- FeCo (space group P21/m), (010) surface plane, 8.0 Å slab: DFT-PBE mean distance to the nearest neighbour 2.398 Å, distance between the film's outermost nuclei 6.020 Å, shortest distance between two atoms 2.373 Å
- PtSnS2Se2 (space group P3m1): rev-vdW-DF2 lattice constant a 3.722 Å, lattice constant c 11.05 Å
- InAl2P3 (space group Imm2), (100) surface, 5.9 Å film: DFT-r2SCAN mean distance to the nearest neighbour 2.365 Å, distance between the film's outermost nuclei 4.480 Å, shortest distance between two atoms 2.308 Å
- BiSn5Na2 (space group I4/mmm): DFT-PBEsol volume 26 Å³/atom
- K2Au2GeSe4, (010) film, about 10 Å thick (on the ordered crystal's own axes): DFT-r2SCAN ionization potential 5.3 eV
- Si2CGe (space group P3m1), (11-20) surface plane, 10.3 Å slab: SCAN work function 4.5 eV
- ZnSn3O4 (space group I4mm), 2D form, 2L: PBEsol+D3 (remark: doubtful) ionization potential 5.0 eV
- MoTaS2Se2 (space group P-6m2), Cl_S, biaxially strained by -3% in the ordered crystal's own (0001) plane, 1 out of 8: PBE+D3(BJ) lattice constant a 3.186 Å, lattice constant c 12.39 Å, mean distance from the doped site to its 3 nearest neighbours 2.482 Å, change in volume per atom -0.736 %
- α-bismuth triselenide: PBE+D3(BJ) (remark: doubtful: the gap is so narrow that the bands may be crossed or inverted) computed band gap 0.1 eV [measured: band gap = 0.3 eV (rhombohedral, single crystal)]
- NbTa2CN2 (space group P1), Hf_Nb, 1-in-6 replacement: DFT-PBE density of states within about 0.4 eV of the Fermi level 0.265 states/eV per atom
- W2S3Se (space group P2/m), sheet, 2 layers: PBE0@PBE computed band gap 2.5 eV
- SnTiCd2O6 (space group R3): DFT-PBEsol static dielectric constant 17